Task: estimate the rev-vdW-DF2 result for the band of the Mo-O stretch of O bonded to Mo and Si (mixed with the Si-O stretch of O bonded to Mo and Si; bend of OH bonded to Si; one mode per cell) at the reacting site before the step O-MoCl4* + BEt3 → O-MoEtCl3* + BEt2Cl (earlier: MoCl5 binds at O-H and loses Cl as HCl) on OH-terminated α-cristobalite SiO2(101) with 4.9 single Si-OH groups per nm² (lateral cell size 1.6 nm²) (remark: not checked against measurements).
Answer: infrared intensity (per cell, field normal to the surface) 530 km/mol